{"formula": "GaAsP₂Se₆", "sg": "P2₁, #4", "case": "(100)-plane biaxial strain: -2%", "xc": "DFT (PBEsol)", "atomic volume [A^3/atom]": 23}
{"formula": "IrPtSi₂", "sg": "P2₁/m, #11", "case": "(100)-plane biaxial strain: +1.5%", "xc": "PET-MAD-S 1.6 (machine-learned potential)", "atomic volume [A^3/atom]": 15}